Simulation summary

Ce<sub>4</sub>ON<sub>3</sub> in No. 65 was studied in r2SCAN meta-GGA, where its electronic density of states at the Fermi level N(E<sub>F</sub>) equals 0.53 per eV per atom.

YMgPd2Ga2 in P-3m1 was studied in r2SCAN meta-GGA, where its electronic density of states at the Fermi level N(E<sub>F</sub>) equals 0.45 per eV per atom.

Within r2SCAN meta-GGA, Pd<sub>2</sub>Ni<sub>2</sub>Ti<sub>2</sub>ZrAs<sub>4</sub> in No. 6 is found to have an electronic density of states at the Fermi level N(E<sub>F</sub>) of 0.14 per eV per atom.

Ir<sub>2</sub>NbTaCa in No. 119 was studied in r2SCAN meta-GGA, where its electronic density of states at the Fermi level N(E<sub>F</sub>) equals 0.55 per eV per atom.

RhSc<sub>2</sub>Y in No. 63 was studied in r2SCAN meta-GGA, where its electronic density of states at the Fermi level N(E<sub>F</sub>) equals 1.06 per eV per atom.

Bi<sub>2</sub>AuNi in No. 164 was studied in r2SCAN meta-GGA, where its electronic density of states at the Fermi level N(E<sub>F</sub>) equals 0.43 per eV per atom.

RuTi<sub>2</sub>Hf in No. 123 was studied in r2SCAN meta-GGA, where its electronic density of states at the Fermi level N(E<sub>F</sub>) equals 0.94 per eV per atom.

GaNi<sub>3</sub>Y<sub>2</sub>Ge<sub>4</sub> in No. 115 was studied in r2SCAN meta-GGA, where its electronic density of states at the Fermi level N(E<sub>F</sub>) equals 0.35 per eV per atom.

SnGaRu<sub>2</sub> in No. 225 was studied in r2SCAN meta-GGA, where its electronic density of states at the Fermi level N(E<sub>F</sub>) equals 0.31 per eV per atom.

Within r2SCAN meta-GGA, Ru<sub>5</sub>MoNb<sub>6</sub> in No. 71 is found to have an electronic density of states at the Fermi level N(E<sub>F</sub>) of 0.88 per eV per atom.

InBaGe<sub>2</sub>Se<sub>6</sub> in No. 15 was studied in r2SCAN+rVV10, where its electronic density of states at the Fermi level N(E<sub>F</sub>) equals 0.23 per eV per atom.

Mg3RhIr2Sn3 in P-62m was studied in r2SCAN meta-GGA, where its electronic density of states at the Fermi level N(E<sub>F</sub>) equals 0.44 per eV per atom.

Within r2SCAN+U, VCu<sub>4</sub>Cl<sub>6</sub>F in No. 8 is found to have an electronic density of states at the Fermi level N(E<sub>F</sub>) of 0.53 per eV per atom.

ScZrMo2C3 in Cm was studied in r2SCAN meta-GGA, where its electronic density of states at the Fermi level N(E<sub>F</sub>) equals 0.36 per eV per atom.

ZnLa<sub>2</sub>Ge<sub>3</sub> in No. 25 was studied in r2SCAN meta-GGA, where its electronic density of states at the Fermi level N(E<sub>F</sub>) equals 0.31 per eV per atom.

PtLa<sub>6</sub>Sb<sub>2</sub> in No. 189 was studied in r2SCAN+rVV10, where its electronic density of states at the Fermi level N(E<sub>F</sub>) equals 0.71 per eV per atom.

Within r2SCAN meta-GGA, Ga<sub>4</sub>AgCa<sub>5</sub> in No. 123 is found to have an electronic density of states at the Fermi level N(E<sub>F</sub>) of 0.45 per eV per atom.

Within r2SCAN meta-GGA, delta-NiIn in Pm-3m is found to have an electronic density of states at the Fermi level N(E<sub>F</sub>) of 0.43 per eV per atom.

Zn<sub>5</sub>Y in No. 194 was studied in r2SCAN meta-GGA, where its electronic density of states at the Fermi level N(E<sub>F</sub>) equals 0.25 per eV per atom.

Within r2SCAN meta-GGA, Ba2Pt4CuSb3 in P-4m2 is found to have an electronic density of states at the Fermi level N(E<sub>F</sub>) of 0.42 per eV per atom.

Within r2SCAN meta-GGA, In<sub>2</sub>CuSc in No. 139 is found to have an electronic density of states at the Fermi level N(E<sub>F</sub>) of 0.29 per eV per atom.

Within r2SCAN meta-GGA, AuCu<sub>8</sub>Ni<sub>2</sub> in No. 12 is found to have an electronic density of states at the Fermi level N(E<sub>F</sub>) of 0.42 per eV per atom.

Zn<sub>5</sub>Pd<sub>6</sub>Ca in No. 65 was studied in r2SCAN meta-GGA, where its electronic density of states at the Fermi level N(E<sub>F</sub>) equals 0.23 per eV per atom.

Within r2SCAN meta-GGA, CuPd<sub>2</sub>Ca<sub>3</sub> in No. 62 is found to have an electronic density of states at the Fermi level N(E<sub>F</sub>) of 0.49 per eV per atom.

Within r2SCAN meta-GGA, AgSc<sub>2</sub>YC in No. 123 is found to have an electronic density of states at the Fermi level N(E<sub>F</sub>) of 0.53 per eV per atom.

V3W3Si2 in R32 was studied in r2SCAN meta-GGA, where its electronic density of states at the Fermi level N(E<sub>F</sub>) equals 0.37 per eV per atom.

Within r2SCAN meta-GGA, Cu<sub>2</sub>V<sub>3</sub> in No. 139 is found to have an electronic density of states at the Fermi level N(E<sub>F</sub>) of 0.62 per eV per atom.

Within r2SCAN meta-GGA, GaAu<sub>14</sub>Cu in No. 38 is found to have an electronic density of states at the Fermi level N(E<sub>F</sub>) of 0.30 per eV per atom.

Within r2SCAN meta-GGA, GaTi<sub>6</sub>Sb in No. 38 is found to have an electronic density of states at the Fermi level N(E<sub>F</sub>) of 0.67 per eV per atom.

Within r2SCAN meta-GGA, SnAu<sub>4</sub>Mg<sub>5</sub> in No. 123 is found to have an electronic density of states at the Fermi level N(E<sub>F</sub>) of 0.28 per eV per atom.

Within r2SCAN meta-GGA, MoW<sub>2</sub>Nb in No. 216 is found to have an electronic density of states at the Fermi level N(E<sub>F</sub>) of 0.45 per eV per atom.

Within r2SCAN meta-GGA, SrMgPtAg in R3m is found to have an electronic density of states at the Fermi level N(E<sub>F</sub>) of 0.32 per eV per atom.